vdW-DF run on Ti3GaC (Pm-3m, #221), (001) biaxial strain, ε_∥ = +3%, ε_⊥ = 0 finished: density of states within about 0.2 eV of the Fermi energy = 0.778 states/eV per atom, energy relative to the unstrained structure = 27.91 meV/atom, average in-plane stress (tensile positive) = 9.116 GPa